Crystal, Space group, Case, Method, Remark, Result
tetragonal vanadium cobalt germanide (VCo2Ge), #139, -, HSE12s, doubtful: this method may have relaxed the cell to another structure than the given one, density of states within about 0.4 eV of the Fermi level 0.232 states/eV per atom; spin polarisation near the Fermi level 6.38 %; largest spin moment on one atom 1.776 μB
tetragonal palladium nickel selenide (Pd3NiSe4), #84, -, HSE06 hybrid DFT, "doubtful: the average over energy may be far from the value at the Fermi level itself, and can even change the other way", density of states within about 0.4 eV of the Fermi level 0.049 states/eV per atom
orthorhombic ordered TaSi0.5Ge1.5, #38, -, DFT-LDA, -, density of states within about 0.4 eV of the Fermi level 0.288 states/eV per atom
triclinic calcium gold silicide (Ca3Au8Si3), #2, "palladium substitutional on gold (PdAu) (site 4 of 4), substitution level 1/16", r2SCAN meta-GGA, -, density of states within about 0.4 eV of the Fermi level 0.349 states/eV per atom
orthorhombic scandium nickel germanide (ScNi2Ge3), #69, "platinum substitutional on nickel (PtNi) (5-fold site), substitution level 1/8", DFT (PBEsol), doubtful: it relaxed to a cell whose proportions differ from the given one's by over 8%, density of states within about 0.4 eV of the Fermi level 0.514 states/eV per atom
Sr2RuRhO6, R-3, "Na substituting for Sr, 1 in 6", DFT (PBEsol), -, density of states within about 0.4 eV of the Fermi level 0.523 states/eV per atom; spin polarisation near the Fermi level 10.02 %; net spin moment of the cell 7.712 μB; largest spin moment on one atom 1.301 μB
BaYMnS4, P21/m, "K substituting for Ba, 1 in 4", DFT (PBEsol), -, density of states within about 0.4 eV of the Fermi level 0.314 states/eV per atom; spin polarisation near the Fermi level 94.63 %; net spin moment of the cell 15 μB; largest spin moment on one atom 3.010 μB
trigonal TiHf2CN2, #164, -, DFT (PBEsol), -, density of states within about 0.4 eV of the Fermi level 0.326 states/eV per atom
tetragonal strontium magnesium palladium silicide (SrMgPdSi2), #119, "neutral palladium-on-magnesium antisite defect (PdMg), periodic cell with 25 atoms", r2SCAN meta-GGA, -, density of states within about 0.4 eV of the Fermi level 0.381 states/eV per atom
hexagonal Hf3Zr3FeBi2 intermetallic, #189, "tantalum substitutional on zirconium (TaZr), dopant: Ta, 16.7%", TASK, -, density of states within about 0.4 eV of the Fermi level 0.661 states/eV per atom
trigonal LaNiIn intermetallic, #157, "gold substitutional on nickel (AuNi) (6-fold site), substitution level 1/9", r2SCAN meta-GGA, -, density of states within about 0.4 eV of the Fermi level 0.670 states/eV per atom
rhombohedral Al8C3N4, #166, "copper substitutional on aluminum (CuAl) (next to 1 C and 3 N), substitution level 1/24", optPBE-vdW, -, density of states within about 0.4 eV of the Fermi level 0.200 states/eV per atom; spin polarisation near the Fermi level -17.63 %; net spin moment of the cell 1.433 μB; largest spin moment on one atom 0.413 μB